Simulation summary

Calculations on CuInMgSe4Zn (space group I-4) with DD-r²SCANH with spin-orbit coupling yield a difference between the lowest direct and fundamental band gaps (E_dir − Eg) in DD-r2SCANH of 0.00 eV.
With DD-r²SCANH with spin-orbit coupling, we obtain for AgPdRbSe2 (space group P2_1/m) a difference between the lowest direct and fundamental band gaps (E_dir − Eg) in DD-r2SCANH of 0.67 eV.
Calculations on silver oxide (Ag2O) (space group Fd-3m) with DD-r²SCANH with spin-orbit coupling yield a difference between the lowest direct and fundamental band gaps (E_dir − Eg) in DD-r2SCANH of 0.00 eV.
Calculations on SbAsTe2Se (space group C2/m) with DD-r²SCANH with spin-orbit coupling yield a difference between the lowest direct and fundamental band gaps (E_dir − Eg) in DD-r2SCANH of 0.17 eV.
Calculations on BaLiNbTe4 (space group I-4) with DD-r²SCANH with spin-orbit coupling yield a difference between the lowest direct and fundamental band gaps (E_dir − Eg) in DD-r2SCANH of 0.00 eV.
Calculations on calcium selenate (CaSeO4) (space group Imma) with DD-r²SCANH with spin-orbit coupling yield a difference between the lowest direct and fundamental band gaps (E_dir − Eg) in DD-r2SCANH of 0.30 eV.
Calculations on barium carbide (BaC2) (space group I4/mcm) with DD-r²SCANH with spin-orbit coupling yield a difference between the lowest direct and fundamental band gaps (E_dir − Eg) in DD-r2SCANH of 0.33 eV.
With DD-r²SCANH with spin-orbit coupling, we obtain for BaScAlTe4 (space group I-4) a difference between the lowest direct and fundamental band gaps (E_dir − Eg) in DD-r2SCANH of 0.33 eV.
With DD-r²SCANH with spin-orbit coupling, we obtain for orthorhombic SrPbO3 (space group Pnma) a difference between the lowest direct and fundamental band gaps (E_dir − Eg) in DD-r2SCANH of 0.00 eV.
With DD-r²SCANH with spin-orbit coupling, we obtain for O4SbSc (space group Cmmm) a difference between the lowest direct and fundamental band gaps (E_dir − Eg) in DD-r2SCANH of 0.00 eV.
Calculations on Na4SnTe4 (space group P-42_1c) with DD-r²SCANH with spin-orbit coupling yield a difference between the lowest direct and fundamental band gaps (E_dir − Eg) in DD-r2SCANH of 0.00 eV.
Calculations on aluminum phosphate (AlPO4) (space group I4_1/amd) with DD-r²SCANH yield a difference between the lowest direct and fundamental band gaps (E_dir − Eg) in DD-r2SCANH of 0.00 eV.
With DD-r²SCANH with spin-orbit coupling, we obtain for silver metagermanate (Ag2GeO3) (space group Cmc2_1) a difference between the lowest direct and fundamental band gaps (E_dir − Eg) in DD-r2SCANH of 0.38 eV.
With DD-r²SCANH with spin-orbit coupling, we obtain for strontium hafnium selenide (SrHfSe3) (space group Cmcm) a difference between the lowest direct and fundamental band gaps (E_dir − Eg) in DD-r2SCANH of 0.41 eV.
With DD-r²SCANH with spin-orbit coupling, we obtain for zinc aluminum selenide (ZnAl2Se4) (space group I4_1/a) a difference between the lowest direct and fundamental band gaps (E_dir − Eg) in DD-r2SCANH of 0.00 eV.
Calculations on TlPbI3 (space group Cmcm) with DD-r²SCANH with spin-orbit coupling yield a difference between the lowest direct and fundamental band gaps (E_dir − Eg) in DD-r2SCANH of 0.00 eV.
With DD-r²SCANH with spin-orbit coupling, we obtain for BaBiFS2 (space group Pmn2_1) a difference between the lowest direct and fundamental band gaps (E_dir − Eg) in DD-r2SCANH of 0.01 eV.
Calculations on BaMgTe4Zr (space group I-4) with DD-r²SCANH with spin-orbit coupling yield a difference between the lowest direct and fundamental band gaps (E_dir − Eg) in DD-r2SCANH of 0.03 eV.
Calculations on black orthorhombic cesium lead iodide with DD-r²SCANH with spin-orbit coupling yield a difference between the lowest direct and fundamental band gaps (E_dir − Eg) in DD-r2SCANH of 0.00 eV.
Calculations on beta-indium monoselenide with DD-r²SCANH with spin-orbit coupling yield a difference between the lowest direct and fundamental band gaps (E_dir − Eg) in DD-r2SCANH of 0.00 eV.
Calculations on aluminum fluoride (AlF3) (space group I4_132) with DD-r²SCANH yield a difference between the lowest direct and fundamental band gaps (E_dir − Eg) in DD-r2SCANH of 0.05 eV.
With DD-r²SCANH with spin-orbit coupling, we obtain for ClRe3Se4 (space group P-1) a difference between the lowest direct and fundamental band gaps (E_dir − Eg) in DD-r2SCANH of 0.19 eV.
Calculations on KTlBr4 (space group I41/a) with DD-r²SCANH with spin-orbit coupling yield a difference between the lowest direct and fundamental band gaps (E_dir − Eg) in DD-r2SCANH of 0.00 eV.
Calculations on Br2CdCl3 (space group P1) with DD-r²SCANH with spin-orbit coupling yield a difference between the lowest direct and fundamental band gaps (E_dir − Eg) in DD-r2SCANH of 0.00 eV.